Tl2Pb2OsO6 (thallium lead osmium oxide) [C2/m]; HSE06; theoretical Eg (one spin channel): 1.72 eV
Zn2MnAl3S8 [R-3m]; HSE06; theoretical Eg (one spin channel): 2.89 eV
Ba6RhTe2I3 [C2/m]; HSE06; theoretical Eg (one spin channel): 1.65 eV
K5O2Cl2 [C2/m]; HSE06; theoretical Eg (one spin channel): 4.43 eV